[r²SCAN] Ca₂PdPtZn [Imm2, orthorhombic]: width of hyperbolic range = 0.00 eV, mean interband ε2 from 800 to 2500 nm = 20
[r2SCAN+SOC] Ag₃Br₂F [Cmc2₁, orthorhombic]: r2SCAN gap with the coupling = 0.82 eV